| Crystal | System | Theory | Hirshfeld spin population on the carbonyl ligand | Hirshfeld spin population on the aqua ligand |
|---|---|---|---|---|
| gaseous IrCp(CO)(OH2)⁺ | doublet, cation of: aqua(carbonyl)(cyclopentadienyl)iridium | ωB97X-D3(BJ) | 0.10 | 0.04 |